First-principles data

Task: estimate the r2SCAN+rVV10 result for Ga2YN3 in P-3m1.
Answer: elastic stiffness constant C33 425.7 GPa, elastic stiffness constant C44 92.02 GPa, Poisson's ratio (Voigt–Reuss–Hill average) 0.305, polycrystalline P-wave velocity 6.931 km/s, transverse wave speed cT in a polycrystalline solid 3.670 km/s and Debye temperature (elastic) 548.5 K

Task: estimate the DFT (PBE) result for LiNaClBr in R3m.
Answer: elastic stiffness constant C33 46.65 GPa, elastic stiffness constant C44 13.30 GPa, Poisson's ratio (Voigt–Reuss–Hill average) 0.300, polycrystalline P-wave velocity 3.806 km/s, transverse wave speed cT in a polycrystalline solid 2.033 km/s and Debye temperature (elastic) 241.2 K

Task: estimate the DFT (PBEsol) result for geikielite (magnesium titanate).
Answer: elastic stiffness constant C33 267.1 GPa and elastic stiffness constant C44 80.28 GPa

Task: estimate the vdW-DF result for Mg2AsBr in R3m.
Answer: elastic stiffness constant C33 32.36 GPa, elastic stiffness constant C44 7.34 GPa, Poisson's ratio (Voigt–Reuss–Hill average) 0.329, polycrystalline P-wave velocity 3.888 km/s, transverse wave speed cT in a polycrystalline solid 1.961 km/s and Debye temperature (elastic) 208.7 K